Q: What does PBEsol give for orthorhombic Ge3NiY in Cmmm (compare: mixture)?
A: The volume in PBEsol is 17.52 Å³ per atom and the formation energy in PBEsol is -0.661 eV per atom.

Task: estimate the r2SCAN result for IrCu2Ga7 in P4/mnc.
Answer: bulk modulus 116 GPa

Q: What does r2SCAN give for orthorhombic Ba6Bi6O17 in Immm?
A: The spin polarisation of the current, negative for the minority spin is 0.00 %, the lowest plasma frequency of any direction is 1.20 eV, the highest plasma frequency of any direction is 2.35 eV, the resistivity times mean free path is 74.9 10⁻¹⁶ Ω m², the resistivity times mean free path, along the best axis is 52.1 10⁻¹⁶ Ω m² and the resistivity times mean free path, along the worst axis is 123.7 10⁻¹⁶ Ω m².

Task: estimate the r2SCAN result for rhombohedral La6O12W in R-3.
Answer: lattice thermal conductivity in its best direction at 300 K by the Boltzmann equation in r2SCAN 3.99 W/(m K)

Task: estimate the Boltzmann equation in r2SCAN+rVV10, with Al's mass set to 69.7 result for zinc blende aluminium antimonide (temperature: 300, mass of: Al, mass: 69.7).
Answer: share of the lattice thermal conductivity that is tunnelling between modes at 300 K by the Boltzmann equation in r2SCAN, with one element's mass changed 0.44 %, share of the heat-carrying phonons' scattering that is by four-phonon collisions at 300 K by the Boltzmann equation in r2SCAN, with one element's mass changed 29.0 %, free path beyond which half of the heat is carried at 300 K by the Boltzmann equation in r2SCAN, with one element's mass changed 1169.1 nm, lattice thermal conductivity along a at 300 K by the Boltzmann equation in r2SCAN, with one element's mass changed 52.94 W/(m K), lattice thermal conductivity along b at 300 K by the Boltzmann equation in r2SCAN, with one element's mass changed 52.94 W/(m K) and lattice thermal conductivity along c at 300 K by the Boltzmann equation in r2SCAN, with one element's mass changed 52.94 W/(m K)

Q: What does HSE06+D3 give for monoclinic InSe2 in C2/m?
A: The calculated band gap is 0.91 eV.

Q: What does HSE06 give for Cu3TaTe2S2 in Cmm2?
A: The calculated least direct gap is 2.58 eV, the density is 5.86 g/cm³ and the energy above competing phases is 2 meV/atom.

Task: estimate the r2SCAN+U result for Cs2VF6 in Cmcm.
Answer: bulk modulus 27 GPa

Q: What does Boltzmann equation in the hybrid HSE06 give for AgAlTe2 in I-42d (temperature: 300)?
A: The mean lattice thermal conductivity at 300 K by the Boltzmann equation in HSE06 is 1.97 W/(m K), the lattice thermal conductivity in its worst direction at 300 K by the Boltzmann equation in HSE06 is 1.88 W/(m K), the ratio of the best direction's lattice thermal conductivity to the worst's at 300 K by the Boltzmann equation in HSE06 is 1.07 and the mean width of the phonons, as a share of their frequency, at 300 K by the Boltzmann equation in HSE06 is 2.22 %.

Task: estimate the r2SCAN result for the (210) surface of antiperovskite Ca3SnO in Pm-3m.
Answer: surface energy 1.09 J/m²

Q: What does r2SCAN+rVV10 give for tetragonal Al4MnS8Zn in P-4?
A: The shear modulus is 28 GPa and the Young's modulus is 71 GPa.

Task: estimate the r2SCAN result for triclinic Mg2O12Zr5 in P-1.
Answer: electronic permittivity by r2SCAN 4.37

Task: estimate the r2SCAN+rVV10 result for the orthorhombic AsInTe (001) surface in Pnma.
Answer: ionization energy 5.26 eV

Task: estimate the r2SCAN+rVV10 result for the (130) surface of BaSrMgAs2 in Cmc21.
Answer: ionization energy 3.18 eV

Task: estimate the r2SCAN+rVV10 result for alpha′-digallium trisulfide in Cc.
Answer: magnetic moment 0.00 μB per atom

Task: estimate the r2SCAN+rVV10 result for the monoclinic S2Sb3Te2 (10-1) surface in C2/m.
Answer: surface energy 0.14 J/m²

Task: estimate the r2SCAN result for HfZrCu2Ga2 in P-6m2.
Answer: density 9.11 g/cm³, energy above competing phases -2 meV/atom, cohesive energy 4.74 eV/atom and states at Fermi level 0.23 per eV per atom

Q: What does r2SCAN+rVV10 give for the orthorhombic HfS3Sn (103) surface in Pnma?
A: The surface energy is 0.30 J/m².

Q: What does HSE06 give for monoclinic Ag2Al2S3Se in C2?
A: The calculated least direct gap is 2.90 eV, the calculated band gap with spin-orbit coupling is 2.88 eV, the density is 4.16 g/cm³ and the energy above competing phases is 4 meV/atom.

Task: estimate the r2SCAN result for the monoclinic Ti4V3 (010) surface in P21/m.
Answer: work function 4.32 eV

Task: estimate the r2SCAN result for the cubic Cu3Te4Ti (211) surface in P-43m.
Answer: surface energy 0.49 J/m²

Task: estimate the phonons alone in r2SCAN, at 300 K result for ScMg2Cu in I4/mmm.
Answer: mean free path of electrons at 300 K in r2SCAN, with any correction for spin-orbit coupling 6.4 nm and phonon-limited resistivity at 300 K 19.72 μΩ cm

Task: estimate the r2SCAN+rVV10 result for tetragonal Ag2GeS4Zn in I-42m.
Answer: bulk modulus 70 GPa

Q: What does r2SCAN+U give for monoclinic MgNi2O12W3 in P2/c?
A: The shear modulus is 73 GPa and the Young's modulus is 191 GPa.